First-principles data

Ag₂TeS₃ (Cc, monoclinic), V_Te defect | HSE06 (remark: further charges may be stable) | ε(+1/0) − Ev: 0.56 eV | donor ionization energy (+1/0): 1.72 eV | ε(0/−2) − Ev: 1.81 eV | Ec − ε(0/−2): 0.46 eV | ε(−2/−4) − Ev: 1.95 eV | Ec − ε(−2/−4): 0.32 eV
Bi₂MgO₄ (C2/m, monoclinic), V_Bi defect | HSE06 | ε(0/−3) − Ev: 1.20 eV | Ec − ε(0/−3): 2.03 eV
actinium(III) chloride (AcCl₃) (P6₃/m, hexagonal), Acᵢ defect | r2SCAN+rVV10 with HSE06 band edges | acceptor ionization energy (0/−1): 6.24 eV | Ec − ε(0/−1): 0.13 eV
hexagonal lanthanum sesquioxide (P3̄m1, trigonal), N_O defect | HSE06 (remark: the host may rearrange around N_O(+2)) | ε(+2/0) − Ev: 1.93 eV | Ec − ε(+2/0): 3.38 eV
HgCd₃Cl₈ (R3̄m, rhombohedral), V_Cl defect, Wyckoff site 18h, x = 0.16, y = 0.84, z = 0.58 | HSE06 | ε(+1/−1) − Ev: 2.46 eV | Ec − ε(+1/−1): 1.32 eV
hafnium titanate (HfTiO₄) (I4₁/a, tetragonal), Al_Hf defect | HSE06 (remark: further charges may be stable) | ε(+1/−1) − Ev: 0.92 eV | Ec − ε(+1/−1): 4.05 eV
Tc₃Se₄I (P2₁/c, monoclinic), V_Se defect, atomic position 4e: 0.3, 0.6, 0.26 | HSE06 | ε(+1/0) − Ev: 0.33 eV | donor ionization energy (+1/0): 1.12 eV
Sr2Ca(BO3)2 (R-3m), O vacancy | r2SCAN with HSE06 band edges (remark: further charges may be stable; The perfect crystal gains by a distortion that a defect or a carrier set off in another calculation, so it is probably unstable at 0 K, and these numbers are for the undistorted form) | ε(+2/+1) − Ev: 2.67 eV | Ec − ε(+2/+1): 2.55 eV | ε(+1/0) − Ev: 3.05 eV | donor ionization energy (+1/0): 2.17 eV
NdCuS2 (P2_1/c), Cu on the Nd site | HSE06 (remark: further charges may be stable; 4f levels left out) | acceptor ionization energy (0/−1): 0.07 eV | Ec − ε(0/−1): 2.00 eV | ε(−1/−2) − Ev: 0.94 eV | Ec − ε(−1/−2): 1.13 eV
andalusite (Al₂SiO₅), Al_Si defect | HSE06 (remark: further charges may be stable) | ε(+1/−1) − Ev: 1.10 eV | Ec − ε(+1/−1): 5.72 eV
paracelsian-type SrGa₂Si₂O₈, V_Si defect, atomic position 4e: 0.45, 0.7, 0.06 | r2SCAN with HSE06 band edges | ε(+2/+1) − Ev: 0.73 eV | Ec − ε(+2/+1): 5.24 eV | ε(+1/0) − Ev: 1.95 eV | donor ionization energy (+1/0): 4.01 eV | acceptor ionization energy (0/−1): 2.96 eV | Ec − ε(0/−1): 3.01 eV
h-boron nitride, Znᵢ defect | r2SCAN+rVV10 with HSE06 band edges | ε(+2/+1) − Ev: 2.17 eV | Ec − ε(+2/+1): 3.34 eV | ε(+1/0) − Ev: 2.75 eV | donor ionization energy (+1/0): 2.77 eV | acceptor ionization energy (0/−1): 5.27 eV | Ec − ε(0/−1): 0.25 eV